Computed values

crystal & case & theory & remark & d_min(Co_ads-Ru_surf) [angstrom] \\
\hline
Co(CO)3(NO) on unpassivated, bare Ru(0001) & undissociated, 0.99 molecules/nm² & vdW-DF2 & partly dissociated, with a bond stretched by over 18% & 2.58 \\